Simulation summary

Cu4ZnO3 in C2 was studied in r2SCAN, where its mean atomic volume equals 11 Å³/atom. Within r2SCAN+rVV10, Cu3InAlBi3 in P-1, triclinic (ISPIN = 1) is found to have a mean atomic volume of 22 Å³/atom. LaYFe2Rh2GeSi3 in P4mm, tetragonal was studied in PBEsol, where its B0 equals 145 GPa. In2SbTe5 in P1, triclinic was studied in r2SCAN+rVV10 (remark: the magnetic order is undecided), where its site magnetic moment (max.) equals 0.24 Bohr magnetons, its spontaneous magnetization equals 0.01 T, its abs(P(EF)) equals 5 % and its energy of the lowest non-ferromagnetic order relative to the ferromagnetic state equals 0.0 meV per magnetic atom. ZrTaVO7 in P2_1/m, monoclinic was studied in r2SCAN+rVV10, where its E_form equals -3.1 eV per atom. SrMoC in P-3m1, trigonal was studied in r2SCAN, where its site magnetic moment (max.) equals 0.79 Bohr magnetons, its spontaneous magnetization equals 0.00 T, its abs(P(EF)) equals 0.00 % and its energy of the lowest non-ferromagnetic order relative to the ferromagnetic state equals -9 meV per magnetic atom. MnFeAl4 in P4/mmm was studied in r2SCAN+DMFT at 600 K with a fixed double counting, where its percentage of magnetic-ion-derived states at the poorer edge of the DMFT gap Eg, reported as 0 if Eg is zero or set by a wide band equals 0.00 %. VCr3Al2 in P4mm (element: Al, hole: whole) was studied in r2SCAN, with a whole hole (remark: may be 1 to 2 eV off in a magnet with no gap), where its position of the first maximum in the first derivative of the full-core-hole Al K-edge XAS spectrum equals 1559.6 eV, its position of the first Al K-edge XANES peak (full core hole) equals 1565.4 eV and its position of the aluminum K-edge absorption maximum in the full core-hole (FCH) approximation equals 1565.4 eV. W3Al8 in C2/m was studied in r2SCAN, where its net magnetization equals 0.0 μB per atom. Within r2SCAN, ZnGa2O2 in P2_1/c, monoclinic is found to have an E_form of -1.3 eV per atom. Within r2SCAN+rVV10, Pt2F7 in C2/c, monoclinic is found to have a calculated density of 7.26 g/cm3 and a cohesive energy of the solid of 3.41 eV per atom. Ag2InSbO6 in Pnma, orthorhombic was studied in r2SCAN+rVV10, where its mean atomic volume equals 13 Å³/atom. Within HSE06, boron phosphate in P4_2/m, tetragonal is found to have a calculated band-gap energy of 8.7 eV. RbBC7 in P-6m2 was studied in r2SCAN+rVV10, where its E_form equals -0.1 eV per atom. Na2PdTe2 in Cmc2_1, orthorhombic was studied in r2SCAN+rVV10, where its mean atomic volume equals 27 Å³/atom. Within HSE06, calcium iodide in P4_2/mnm, tetragonal is found to have a calculated minimum direct band gap of 4.42 eV. CrVBO5 in C2/c, monoclinic was studied in HSE06, where its calculated band-gap energy equals 2.5 eV. Within r2SCAN, ZnTi2Te4 in C2/m is found to have a modulus of elasticity in shear of 23 GPa and a Young's modulus of 59 GPa. La4CoC3 in Pm-3m, cubic was studied in r2SCAN, where its calculated density equals 6.55 g/cm3, its energy above the convex hull of competing phases equals 536 meV/atom, its cohesive energy of the solid equals 5.12 eV per atom and its N(EF) equals 0.57 per eV per atom. NbMoFeRu3ZnSn in P4/nmm, tetragonal was studied in PBEsol, where its calculated density equals 10.59 g/cm3, its energy above the convex hull of competing phases equals 54 meV/atom and its N(EF) equals 0.36 per eV per atom. LiCuMg3Ni3O8 in R-3m, rhombohedral (start: HSE06) was studied in spin-polarised G₀W₀@HSE06, where its separation between the conduction band edge and the lowest unoccupied d level in G₀W₀ starting from HSE06 equals 0.00 eV. The (110) surface of YTh4CoPd14 in C2/m was studied in r2SCAN, where its specific surface energy equals 1.6 J/m². Within r2SCAN+rVV10, Mg5Se3S2 in R-3m is found to have an E_form of -1.6 eV per atom. ScAl3B4O12 in C2, monoclinic was studied in DD-RSH-CAM, where its calculated band-gap energy equals 9.2 eV. vanadium(III) oxyfluoride in Pmn2_1, orthorhombic was studied in r2SCAN+U, where its B0 equals 167 GPa. TiRuS3 in Pc, monoclinic was studied in r2SCAN+rVV10, where its calculated density equals 4.87 g/cm3, its energy above the convex hull of competing phases equals 19 meV/atom and its cohesive energy of the solid equals 5.32 eV per atom. Within r2SCAN, Na2Hg2O2(O2) in P-1 is found to have a B0 of 48 GPa. Within r2SCAN+rVV10, CdGa2SnAs4 in I-42m, tetragonal is found to have a net magnetization of 0.0 μB per atom. Within r2SCAN+rVV10, CdAl3Sb5 in P1, triclinic is found to have a net magnetization of 0.0 μB per atom. Within r2SCAN+rVV10, Bi2Sb4Te3 in P-3m1, trigonal is found to have a calculated density of 7.17 g/cm3, an energy above the convex hull of competing phases of 12 meV/atom, a cohesive energy of the solid of 2.76 eV per atom and a N(EF) of 0.04 per eV per atom. Within r2SCAN+rVV10, CuAl2SiTe6 in R-3m, rhombohedral is found to have a net magnetization of 0.0 μB per atom. CuZr2N3 in R-3m was studied in r2SCAN, where its calculated density equals 6.03 g/cm3 and its cohesive energy of the solid equals 6.31 eV per atom.